First-principles data

Calculations on Au at the Σ13 (320)[001] symmetric tilt grain boundary in fcc Cu (one solute atom per 0.69 nm²) with RPBE (remark: only its sign in r2SCAN was checked against measurements) yield a ΔW_sep per solute atom (Rice-Wang), as-cleaved solute site, negative for embrittlement of 0.00 eV.